| crystal | case | theory | remark | Ru Bader charge (ground state) [e] | Q_Bader of Ru (final state, incl. core-hole charge) [e] |
|---|---|---|---|---|---|
| Ru(0001)-(2×2) with 0.25 ML of O in hcp sites | surface Ru atom (bonded to O and 9 Ru, and to Cl of the adsorbate; 1.1 Å below the adsorbate-free surface's top heavy atom; one of 2 alike) beside the adsorbed product of the step HfCl4 → HfCl3* + Cl*, coverage 0.99 per nm² | r2SCAN on r2SCAN+rVV10 geometries | the product may have lower forms | 0.33 | 0.01 |